Simulation summary

Si0.5Ge0.5(100)-(2×1), with one H on each dimer atom, then modified (added O: 13.1 per nm²), recoil ejection of Si(OH)2 from the surface, kick along the outward normal to the group Si(OH)2 as a whole, which has 2 Si-O bonds to the surface and whose Si lies 1.80 Å below the highest atom, 1.22 nm² cell at 0 K / r2SCAN / mean Si-O bond length between it and the substrate before the kick 1.62 Å / mean Si–O bond distance within the group prior to the kick 1.63 Å / mean O–H bond distance within the group prior to the kick 0.96 Å / total Bader charge of the group before recoil 1.64 e / average Bader charge on the bonded O neighbours prior to recoil -1.53 e